* Sc3S4 (space group C2/m): r²SCAN shortest Sc–neighbor distance in the first coordination shell 2.544 Å, d_max from Sc to its first coordination shell 2.632 Å
* CoTaScSi2 (space group C2/m): r²SCAN shortest Sc–neighbor distance in the first coordination shell 2.628 Å, d_max from Sc to its first coordination shell 3.381 Å